Relaxed structures from a DFT study of the reaction O-H* + ScCp3 → O-Sc(C5H5)2* + CpH (first ligand exchange) on α-cristobalite SiO2(101) with 4.9 single silanols per nm²

They can include metastable forms, forms that only their symmetry keeps from distorting, and reference structures, such as a clean host or a free molecule. Many lattices were held, and may come from another functional. Learned potentials proposed many of the starting structures, and made any amorphous part.

A slab (10 C, 25 H, 64 O, 1 Sc and 32 Si atoms), relaxed in r2SCAN+rVV10 with the first 40 atoms held:
132
Lattice="12.8567 0 0 -2.0524 12.6918 0 0 0 27.5" pbc="T T F"
H 7.08 2.814 6
H 3.353 5.987 6
H -0.375 9.16 6
H 8.755 12.333 6
H 1.73 0.184 6.474
H 10.859 3.357 6.474
H 7.132 6.53 6.474
H 3.405 9.703 6.474
O 5.86 1.102 7.332
O 2.133 4.275 7.332
O 11.262 7.448 7.332
O 7.535 10.621 7.332
Si 6.589 2.542 7.355
Si 2.862 5.715 7.355
Si -0.866 8.888 7.355
Si 8.264 12.061 7.355
Si 2.254 0.295 7.843
O 9.267 0.518 7.773
Si 11.383 3.467 7.843
O 5.539 3.691 7.773
Si 7.656 6.64 7.843
O 1.812 6.864 7.773
Si 3.929 9.813 7.843
O 10.941 10.037 7.773
O 0 2.816 7.898
O 9.129 5.989 7.898
O 5.402 9.162 7.898
O 1.675 12.335 7.898
Si 5.232 0.017 8.345
O 2.383 1.84 8.29
Si 1.505 3.19 8.345
O 11.512 5.013 8.29
Si 10.634 6.363 8.345
O 7.785 8.186 8.29
Si 6.907 9.536 8.345
O 4.058 11.358 8.29
O 7.806 2.577 8.414
O 4.078 5.75 8.414
O 0.351 8.923 8.414
O 9.481 12.096 8.414
Si 9.105 1.716 8.861
O 10.407 2.674 8.868
Si 5.379 4.893 8.851
O 6.682 5.848 8.866
Si 1.652 8.066 8.85
O 2.954 9.022 8.863
Si 10.783 11.236 8.859
O -0.777 12.2 8.863
O 5.185 0.648 9.844
O 1.486 3.872 9.795
O 10.649 6.999 9.827
O 6.978 10.22 9.797
O 1.478 7.466 10.34
O 8.907 1.147 10.368
O 5.195 4.322 10.355
O 10.626 10.654 10.361
O 5.474 8.53 11.098
O 0.041 2.215 11.243
Si 0.801 3.646 11.228
Si 6.261 9.943 11.2
Si 4.541 0.448 11.32
O 9.221 5.337 11.276
Si 9.982 6.771 11.272
O 1.649 11.766 11.347
O 5.216 11.13 11.513
O -0.223 4.849 11.563
O 8.95 7.977 11.585
O 3.603 1.706 11.728
Si 9.366 1.331 11.916
Si 5.669 4.582 11.883
Si 1.935 7.743 11.869
Si 11.078 10.888 11.907
O 3.427 7.164 12.15
O 10.852 0.765 12.168
O 7.123 3.957 12.172
O 5.815 6.158 12.202
O 2.03 9.308 12.197
O -1.687 12.468 12.235
O 9.448 2.893 12.318
O 1.996 3.736 12.302
Si 4.985 7.533 12.285
O -0.334 10.28 12.251
O 5.766 0.418 12.396
Si 12.403 1.156 12.38
Si 8.677 4.307 12.414
O 11.139 6.842 12.403
O 7.388 9.965 12.359
Si 1.224 10.691 12.515
Si -0.396 5.965 12.732
Si 8.72 9.115 12.719
Si 4.998 12.198 12.704
Si 3.298 2.912 12.772
O 0.895 6.936 12.819
O 9.976 10.119 12.827
O 8.335 0.482 12.854
O 4.595 3.875 12.864
O 5.326 8.301 13.693
O -0.203 1.834 13.841
O 8.915 4.996 13.873
O 1.598 11.26 13.946
H 6.25 8.223 13.99
H 4.991 10.355 13.975
H 0.719 1.864 14.141
O -0.745 5.24 14.15
O 8.33 8.394 14.134
O 4.689 11.281 14.065
O 2.806 2.41 14.235
H 9.829 4.968 14.196
H 8.726 7.534 14.321
H -0.302 4.408 14.353
H 3.066 8.182 14.422
H 5.081 1.305 14.527
H 3.446 2.214 14.929
C 2.865 8.647 15.37
H 0.654 8.849 15.364
C 5.054 0.907 15.531
Sc 2.815 11.144 15.538
H 7.225 0.639 15.929
C 1.597 8.977 15.88
H 2.874 0.651 16.015
C 6.201 0.525 16.258
C 3.912 0.559 16.305
H 4.906 8.859 16.252
C 3.837 9.008 16.338
C 1.776 9.553 17.158
C 3.161 9.551 17.448
C 3.729 12.63 17.465
C 2.318 12.659 17.5
H 0.989 9.909 17.809
H 4.377 12.231 18.233
H 1.692 12.285 18.297
H 3.619 9.915 18.356

A slab (10 C, 25 H, 64 O, 1 Sc and 32 Si atoms), relaxed in r2SCAN+rVV10 with the first 40 atoms held:
132
Lattice="12.8567 0 0 -2.0524 12.6918 0 0 0 27.5" pbc="T T F"
H 7.08 2.814 6
H 3.353 5.987 6
H -0.375 9.16 6
H 8.755 12.333 6
H 1.73 0.184 6.474
H 10.859 3.357 6.474
H 7.132 6.53 6.474
H 3.405 9.703 6.474
O 5.86 1.102 7.332
O 2.133 4.275 7.332
O 11.262 7.448 7.332
O 7.535 10.621 7.332
Si 6.589 2.542 7.355
Si 2.862 5.715 7.355
Si -0.866 8.888 7.355
Si 8.264 12.061 7.355
Si 2.254 0.294 7.843
O 9.266 0.518 7.774
Si 11.383 3.467 7.843
O 5.539 3.691 7.774
Si 7.656 6.64 7.843
O 1.812 6.864 7.774
Si 3.929 9.813 7.843
O 10.942 10.037 7.774
O 0 2.816 7.898
O 9.129 5.989 7.898
O 5.402 9.162 7.898
O 1.675 12.335 7.898
Si 5.232 0.017 8.345
O 2.383 1.84 8.29
Si 1.505 3.19 8.345
O 11.512 5.013 8.29
Si 10.634 6.363 8.345
O 7.785 8.186 8.29
Si 6.907 9.536 8.345
O 4.058 11.358 8.29
O 7.806 2.577 8.414
O 4.078 5.75 8.414
O 0.351 8.923 8.414
O 9.48 12.096 8.414
Si 9.103 1.716 8.859
O 10.406 2.673 8.868
Si 5.376 4.891 8.859
O 6.681 5.846 8.868
Si 1.653 8.072 8.859
O 2.96 9.019 8.864
Si 10.784 11.237 8.858
O -0.778 12.201 8.863
O 5.265 0.65 9.822
O 1.492 3.855 9.812
O 10.628 6.99 9.833
O 6.952 10.202 9.808
O 8.897 1.142 10.362
O 5.171 4.332 10.366
O 1.465 7.559 10.381
O 10.63 10.654 10.36
Si 4.535 0.45 11.242
O -0.054 2.279 11.247
Si 0.779 3.669 11.241
O 5.458 8.518 11.157
Si 6.23 9.945 11.214
O 9.131 5.379 11.289
Si 9.933 6.791 11.271
O 1.637 11.771 11.258
O 3.572 1.725 11.48
O 5.18 11.139 11.504
O -0.188 4.923 11.553
O 8.931 8.027 11.571
Si 9.318 1.357 11.915
Si 5.581 4.552 11.921
Si 1.878 7.846 11.926
Si 11.045 10.937 11.907
O 10.796 0.795 12.211
O 7.053 3.974 12.222
O 3.355 7.252 12.226
O -1.735 12.525 12.188
O 9.388 2.925 12.289
O 5.673 6.124 12.284
O 1.978 9.403 12.319
O -0.361 10.373 12.301
O 5.706 0.443 12.373
Si 12.346 1.201 12.383
O 1.95 3.681 12.357
Si 8.61 4.332 12.425
O 11.079 6.841 12.414
Si 4.927 7.547 12.351
O 7.356 9.995 12.373
Si 1.192 10.821 12.525
Si 3.244 2.766 12.675
Si -0.427 6.007 12.739
Si 8.697 9.152 12.718
Si 4.943 12.223 12.68
O 8.272 0.513 12.841
O 0.816 7.035 12.849
O 9.945 10.169 12.824
O 4.516 3.76 12.858
O -0.221 1.85 13.849
O 5.282 8.318 13.755
O 8.874 4.998 13.889
O 1.55 11.594 13.878
O 2.792 1.908 13.983
H 6.211 8.259 14.041
H 4.883 10.375 13.966
O 4.616 11.313 14.038
H 3.126 0.993 14.052
H 0.716 1.832 14.106
O -0.763 5.247 14.14
O 8.322 8.424 14.132
H 9.791 4.97 14.199
H -0.323 4.409 14.326
H 8.744 7.58 14.333
H 3.015 8.442 14.466
H 5.261 1.832 14.635
H 0.565 9.232 15.211
C 2.76 8.935 15.387
C 5.305 1.249 15.542
Sc 2.817 11.439 15.514
H 7.46 0.706 15.643
C 1.474 9.333 15.79
C 6.472 0.673 16.084
H 3.213 1.313 16.321
C 4.235 0.978 16.431
H 4.736 9.074 16.417
C 3.672 9.271 16.42
C 1.583 9.932 17.066
C 6.132 0.037 17.294
C 4.749 0.232 17.514
C 2.939 9.865 17.465
H 0.769 10.346 17.646
H 4.761 12.192 17.939
H 3.342 10.227 18.399
H 2.131 12.572 18.365

A slab (10 C, 25 H, 64 O, 1 Sc and 32 Si atoms), relaxed in r2SCAN+rVV10 with the first 40 atoms held:
132
Lattice="12.8567 0 0 -2.0524 12.6918 0 0 0 27.5" pbc="T T F"
H 7.08 2.814 6
H 3.353 5.987 6
H -0.375 9.16 6
H 8.755 12.333 6
H 1.73 0.184 6.474
H 10.859 3.357 6.474
H 7.132 6.53 6.474
H 3.405 9.703 6.474
O 5.86 1.102 7.332
O 2.133 4.275 7.332
O 11.262 7.448 7.332
O 7.535 10.621 7.332
Si 6.589 2.542 7.355
Si 2.862 5.715 7.355
Si -0.866 8.888 7.355
Si 8.264 12.061 7.355
Si 2.254 0.294 7.843
O 9.266 0.518 7.774
Si 11.383 3.467 7.843
O 5.539 3.691 7.774
Si 7.656 6.64 7.843
O 1.812 6.864 7.774
Si 3.929 9.813 7.843
O 10.942 10.037 7.774
O 0 2.816 7.898
O 9.129 5.989 7.898
O 5.402 9.162 7.898
O 1.675 12.335 7.898
Si 5.232 0.017 8.345
O 2.383 1.84 8.29
Si 1.505 3.19 8.345
O 11.512 5.013 8.29
Si 10.634 6.363 8.345
O 7.785 8.186 8.29
Si 6.907 9.536 8.345
O 4.058 11.358 8.29
O 7.806 2.577 8.414
O 4.078 5.75 8.414
O 0.351 8.923 8.414
O 9.48 12.096 8.414
Si 5.37 4.89 8.844
Si 9.103 1.721 8.859
O 10.411 2.671 8.869
O 6.681 5.839 8.87
Si 1.652 8.066 8.854
O 2.955 9.021 8.866
Si 10.783 11.239 8.856
O -0.773 12.196 8.867
O 5.275 0.688 9.802
O 1.539 3.829 9.826
O 10.715 6.978 9.83
O 6.883 10.163 9.842
O 5.099 4.282 10.314
O 8.908 1.187 10.381
O 1.465 7.501 10.354
O 10.603 10.68 10.364
Si 4.625 0.391 11.238
O 0.132 2.136 11.249
O 9.234 5.32 11.228
O 1.833 11.642 11.191
Si 0.899 3.567 11.278
Si 10.05 6.723 11.271
O 5.528 8.479 11.328
Si 6.29 9.908 11.327
O 3.554 1.551 11.581
O -0.129 4.757 11.634
O 9.035 7.94 11.557
Si 5.641 4.451 11.823
O 5.279 11.099 11.752
Si 9.403 1.389 11.91
O 7.123 3.809 11.922
Si 1.965 7.69 11.886
Si -1.755 10.858 11.898
O 10.88 0.785 12.126
O 3.428 7.047 12.098
O -0.261 10.29 12.109
O 5.794 6.003 12.222
O 5.801 0.453 12.336
Si 8.61 4.304 12.314
O 2.102 9.251 12.286
O -1.684 12.417 12.326
Si 12.431 1.126 12.389
O 9.488 2.943 12.363
O 2.068 3.571 12.397
O 11.179 6.707 12.425
Si 4.974 7.389 12.4
O 7.513 9.923 12.39
Si 1.291 10.641 12.353
Si 3.363 2.666 12.741
Si 8.813 9.026 12.738
O 4.657 3.639 12.824
Si -0.326 5.882 12.793
O 0.905 6.927 12.833
O 10.089 10.021 12.842
Si 5.021 12.273 12.847
O 8.4 0.576 12.9
O 8.647 5.121 13.727
O 1.519 11.388 13.792
O -0.248 1.831 13.853
O 5.156 7.94 13.913
H 6.849 2.584 14.034
O 3.046 1.907 14.15
O 8.494 8.234 14.121
H 3.253 0.961 14.167
H 0.657 1.847 14.198
O -0.469 5.178 14.242
H 8.803 7.318 14.167
H 6.061 7.966 14.247
H 2.408 11.317 14.172
H 8.598 11.716 14.175
H -0.563 4.219 14.25
O 4.796 11.85 14.358
H 8.275 4.681 14.503
H 6.77 9.946 15.019
C 7.112 2.395 15.065
H 9.269 3.026 15.223
C 8.168 11.666 15.166
Sc 8.13 0.189 15.543
C 7.221 10.723 15.614
C 8.372 2.634 15.69
H 5.246 1.485 15.84
C 6.266 1.797 16.016
H 11.175 0.706 16.195
C 8.436 12.562 16.233
C 6.887 11.04 16.95
C 8.278 2.205 17.03
C 6.992 1.656 17.225
C 7.653 12.166 17.337
H 6.177 10.51 17.571
H 9.069 2.254 17.763
H 6.615 1.232 18.147
H 7.627 12.643 18.306
